Calculated properties

tetragonal HgZnSSe (No. 123)
functional: PET-OMat-S (machine-learned potential)
formation energy: -0.2 eV per atom

tetragonal MnFePt3Ni3 (No. 115), (001) in-plane biaxial strain of -3%
functional: DFT (PBE)
net magnetic moment: 1.2 μB per atom